Simulation summary

magnesium germanium nitride (MgGeN2) (space group Cm), lithium replacing magnesium, 2a (0.25, 0, 0.75) by HSE06 (remark: further charges may be stable) → acceptor ionization energy (0/1-) 0.66 eV, charge-state transition level (0/1-) under the CBM 2.10 eV
Mg2Ge3O8 (space group C2/m), iron replacing magnesium by HSE06 → charge-state transition level (2+/1+) referenced to the VBM 0.01 eV, charge-state transition level (2+/1+) under the CBM 5.30 eV, charge-state transition level (1+/0) referenced to the VBM 2.81 eV, donor ionization energy (1+/0) 2.50 eV